DFT (PBEsol) predicts that AlFe3 (No. 225) ((111) in-plane biaxial strain of +1%) has a magnetic moment of 1.47 μB/atom. When unstrained AlFe3 (Fm-3m) is measured, the saturation moment per atom is 1.3 μB.
EAM (force field) gives Ag5Ti2 (No. 166) (under an applied pressure of 3 GPa) a volume of 16.9 Å³/atom.
MACE-MPA-0+D3(BJ) (machine-learned potential) gives H6SeSBr2 (R3m) (+1% biaxial strain in the (0001) plane) a volume of 17.1 Å³/atom.
DFT (LDA) gives Ni7W (No. 225) (uniaxially strained by +2.4% along [111]) a density of states within about 0.2 eV of the Fermi level of 1.158 states/eV per atom.
PBEsol+DMFT gives AlMn2CrB4 (No. 47) a largest lasting moment of a d shell in the paramagnet of 0.602 μB, a largest instantaneous moment of a d shell of 1.934 μB and a mass enhancement of the quasiparticles of 1.619.
DFT (r2SCAN) predicts that Rb2KAg3Sb2 (R-3m) has a volume of 33.4 Å³/atom.
v2-sregTM gives CrSCl (Pmmn) a largest spin moment on one atom of 2.917 μB.
hybrid DFT (HSE06) gives Be2Sn2P3Bi (No. 5) a volume of 21.9 Å³/atom.
rVV10 gives C4H8N10O8 (No. 2) (under an applied pressure of 1 GPa) (remark: doubtful) a hole mass (harmonic mean over directions) of 4.053 m_e.
N12 predicts that Zn2LaSrSi2 (No. 12) (remark: doubtful: it includes the strain energy of another functional's geometry) has a formation energy of -0.48 eV/atom.
GW (G0W0 from PBE) gives MgCN2 (No. 166) (uniaxially strained by -3% along [0001]) a calculated band gap of 6.12 eV.
DFT (LDA) predicts that K2ZnCoH6 (P-3m1) has a density of states within about 0.2 eV of the Fermi level of 0.311 states/eV per atom and a largest spin moment on one atom of 0.000 μB.
hybrid DFT (HSE06) gives Ag4Au5Sb (No. 156) (under an applied pressure of 4 GPa) a density of states within about 0.2 eV of the Fermi level of 0.212 states/eV per atom.
r2SCAN+D3(BJ) predicts that C7H7IO4 (No. 2) has a volume of 11.3 Å³/atom.
MACE-MPA-0 (machine-learned potential) gives CoLa2MgC (No. 123) (under an applied pressure of 4 GPa) a volume of 20.7 Å³/atom.
hybrid DFT (HSE06) gives Ti3IrPd2Ge2Si (Amm2) (remark: doubtful: it includes the strain energy of another functional's geometry) a formation energy of -0.86 eV/atom.
DFT (r2SCAN) predicts that VMo4 (No. 87) has a density of states within about 0.2 eV of the Fermi level of 0.487 states/eV per atom.
HISS gives C6H12N2S4 (No. 2) (under an applied pressure of 2 GPa) (remark: doubtful) an electron effective mass of 0.56 m_e.
DFT (PBEsol) predicts that PbCu5 (No. 12) has a formation energy of 0.17 eV/atom.
M06-SX gives ordered CsCuCdSe1.5S0.5 (No. 8) (+2.25% [100] uniaxial strain, lateral dimensions fixed) a calculated smallest direct gap of 3.376 eV.
DFT (r2SCAN) predicts that Ga2PtCe (No. 63) (remark: doubtful: the average over energy may be far from the value at the Fermi level itself, and can even change the other way) has a density of states within about 0.2 eV of the Fermi level of 1.115 states/eV per atom.
SOGGA gives δ-AlK3F6 (Fm-3m starting geometry) a volume of 15.7 Å³/atom.
PET-OMAD-S (machine-learned potential) gives Bi4Ag2Au (No. 12) (at the lattice parameters of AuAg2Sn4) a bulk modulus of 121 GPa.
HSE06+D3(BJ) gives C22H10Cl4N2 (No. 2) (under an applied pressure of 4 GPa) a calculated smallest direct gap of 1.998 eV.